Simulation summary

[transition-state theory on HSE06-D3(BJ)//r2SCAN+rVV10] hydroxylated (101) surface of α-cristobalite SiO₂, 4.9 OH nm⁻², all single silanols, reaction O-SbI2* + H2O → O-SbI(OH)* + HI (co-reactant's ligand exchange; following O-H* + SbI3 → O-SbI2* + HI; the grafted Sb is bonded to one O of the surface), 1.63 nm² supercell (remark: r2SCAN+rVV10 missed its lab check on barriers; a lower path may exist; the products lie above the transition state): log10 of the rate of crossing the barrier in s⁻¹ (from the gas at 1 Torr, per free site, 100 °C) = -4.1, log10 of the rate of crossing the barrier in s⁻¹ (from the gas at 1 Torr, per free site, 200 °C) = -3.0, log10 of the rate of crossing the barrier in s⁻¹ (from the gas at 1 Torr, per free site, 300 °C) = -2.3, log10 of the rate of crossing the barrier in s⁻¹ (from the gas at 1 Torr, per free site, 400 °C) = -1.8, log10 of the rate constant of crossing the barrier in s⁻¹ (from the adsorbed state, 100 °C) = -2.1, log10 of the rate constant of crossing the barrier in s⁻¹ (from the adsorbed state, 200 °C) = 0.8
[transition-state theory on RPBE//r2SCAN+rVV10] H-ended Ge(111), one H bonded to each top-layer Ge atom, reaction Ge-H* + Si2Cl6 → Ge-Si(SiCl3)Cl2* + HCl (ligand exchange on a hydrogen-ended surface; SiCl3 = trichlorosilyl), 1.25 nm² supercell (remark: not checked against measurements): log10 of the rate of crossing the barrier in s⁻¹ (from the gas at 1 Torr, per free site, 100 °C) = -37.2, log10 of the rate of crossing the barrier in s⁻¹ (from the gas at 1 Torr, per free site, 200 °C) = -29.2, log10 of the rate of crossing the barrier in s⁻¹ (from the gas at 1 Torr, per free site, 300 °C) = -23.9, log10 of the rate of crossing the barrier in s⁻¹ (from the gas at 1 Torr, per free site, 400 °C) = -20.2